Simulation summary

| Crystal | Symmetry | System | Theory | Remark | Result |
|---|---|---|---|---|---|
| the reaction Ti(CH3)(Cp)* → Ti(Cp)* + CH3* on Si/Ti-terminated C54-TiSi2(131) (axes a < b < c) | - | - | optB88-vdW//rev-vdW-DF2 | this method puts whole depositions too far uphill | reaction energy relative to isolated adsorbed species, without coadsorbate interactions 0.65 eV |
| NH2/NH-terminated β-Si3N4(0001) (6.0 and 6.0 nm⁻², respectively) | - | reaction Al-N-H* + AlMe3 → Al-N-AlMe2* + CH4 (next cycle's ligand exchange; following N-H* + AlMe3 → N-AlMe2* + CH4 and then N-AlMe2* + NH3 → N-AlMe(NH2)* + CH4 and then N-AlMe(NH2)* + NH3 → N-Al(NH2)2* + CH4; the grafted Al is bonded to one N and two NH2 of the surface), 1.50 nm² cell | rev-vdW-DF2//r²SCAN+rVV10 | not checked against measurements; other bonds change too | net energy change from isolated reactants to isolated products -2.13 eV; reaction energy from isolated reactants to adsorbed products (before desorption) -2.31 eV; desorption energy of the gas-phase product 0.18 eV |
| reaction PtCl2(CO)2* → PtCl2(CO)* + CO* on Si-terminated PtSi(011) (axes b < a < c) precovered with 17.7 Pt per nm² | - | 1.58 nm² cell | r²SCAN+rVV10//rev-vdW-DF2 | the same calculation in rev-vdW-DF2 missed its lab check on clean surfaces' barriers; the surface itself rearranges | TS energy vs. gas-phase reactant -2.97 eV |
| aniline adsorbed on AlN(10-10), with one F on each top Al and one H on each top N | - | coverage 1.08 per nm², intact | rev-vdW-DF2//r²SCAN+rVV10 | not checked against measurements | binding energy to the surface (negative if bound) -0.75 eV |
| amorphous InGaZnO_x (In/Ga/Zn molar ratio 1/1/2) | - | O atom (bonded to 2 Ga and 1 Zn; 3.14 Å from the defect) at an O vacancy holding one H (charge -1; as H on metal; the missing O was bonded to 2 Ga and 1 Zn; nearest metals Ga at 1.5 Å, Ga at 1.7 Å, Zn at 2.1 Å, Zn at 3.2 Å and Zn at 3.4 Å) | LAK on r²SCAN geometries | such values missed their lab check; a learned potential made the glass; metals trap two of the electrons, and in HSE06 such forms are almost never as stable as charge +1 | ¹⁷O quadrupole coupling C_Q (eQV_zz/h) 4.70 MHz |
| amorphous-phase LaAlO3 | - | one He atom, at one cell's bottleneck, in a ring of 1 Al, 3 La and 4 O atoms, centred 1.21 Å from the nearest atom of the undisturbed glass, closest contact He to O 2.15 Å | r²SCAN+rVV10 | not checked against measurements; a learned potential made the glass; bonds of the glass change; the top is approximate, as no saddle converged | energy barrier for permeation from the gas phase to the highest saddle point on the most favourable path through the glass 1.25 eV; activation energy for diffusion, from the most stable site to the top of the easiest path through the glass 1.09 eV; ZPE-corrected minus uncorrected permeation barrier 0.06 eV |
| gaseous SnMe2(NH2) | - | name: amidodimethyltin | G0W0@ωB97X-D3(BJ)//ωB97X-D3(BJ) | not checked against measurements | electron binding energy of occupied level 1, numbered downward from the highest with degenerate levels taken together 7.3 eV; electron binding energy of occupied level 2, numbered downward from the highest with degenerate levels taken together 9.4 eV; electron binding energy of occupied level 3, numbered downward from the highest with degenerate levels taken together 9.9 eV; electron binding energy of occupied level 4, numbered downward from the highest with degenerate levels taken together 10.1 eV; electron binding energy of occupied level 5, numbered downward from the highest with degenerate levels taken together 10.4 eV; electron binding energy of occupied level 6, numbered downward from the highest with degenerate levels taken together 11.4 eV |
| beta-Ga2O3 | C2/m | point defect Pd_Ga, charge 0, spin 1/2, on the Ga site with 6 O at a mean 2.00 Å, about C1 symmetry, nucleus: O with 2 Ga at 1.81 to 1.89 Å and 1 Pd at 2.17 Å, 2.17 Å from the atom with the most spin | r²SCAN on HSE06 geometries | - | CQ(¹⁷O) 4.87 MHz; N↑ − N↓ in the atom's Voronoi cell 0.162 electrons |
| a shorted capacitor of polar (Pca21) Hf0.5Zr0.5O2 (001) between Ti-ended TiN(111) electrodes | - | 8 cation planes thick, ordered alloy, rock-salt TiN strained to fit the film, abrupt single-domain model, polarization counted from cubic fluorite, with Pt in place of the metal of the electrode's first plane at its top interface, at the bottom electrode | TASK on r²SCAN+rVV10 geometries | the same calculation in r2SCAN+rVV10 missed its lab check; an electrode reconstructed; includes any change in the interface's bonding | ΔΦB for electrons (P away from electrode − P toward electrode) 0.66 eV |
| a Ga vacancy near the interface of pseudomorphic Al0.25Ga0.75N on GaN(0001) | - | 1.6 Å into the Al0.25Ga0.75N from interface 1, the Ga face, (0001), of GaN against Al0.25Ga0.75N, at a site bonded to 4 N | HISS | one site in one model; the same calculation in HSE06 missed its lab check | thermodynamic charge transition level ε(0/-1) referenced to the GaN valence band maximum 1.66 eV; thermodynamic charge transition level ε(-1/-2) referenced to the GaN valence band maximum 2.17 eV; thermodynamic charge transition level ε(-2/-3) referenced to the GaN valence band maximum 2.72 eV |
| gas-phase ion-pair formation e⁻ + As(NH2)(OtBu)2 → As(NH2)(OtBu)⁺ + OtBu⁻ + e⁻ | - | - | B2GP-PLYP-D3(BJ)//ωB97X-D3(BJ) | not checked against measurements | thermochemical threshold at 0 K 7.74 eV |
| CH3O-precovered (6.5 nm⁻²), Si-terminated TaSi2(10-12) with adsorbed SiCl4 | - | 1.53 nm² cell | rev-vdW-DF2 | - | sum of net atomic Bader charges over the adsorbate 0.00 e; adsorption-induced work function change 0.06 eV; highest harmonic vibrational frequency of the adsorbate 594 cm^-1 |